Calculated properties

crystal	space group	method	remark	energy relative to the P42/m structure [meV/atom]
PtO	P6₃mc	DFT (LDA)	doubtful: it includes the strain energy of another functional's geometry	371.4